AgMg2InTe4 (I-42m)
functional: r²SCAN
average volume per atom: 34.0 A^3/atom

Mg3ZnO4 (Cmmm)
functional: r²SCAN
average volume per atom: 9.4 A^3/atom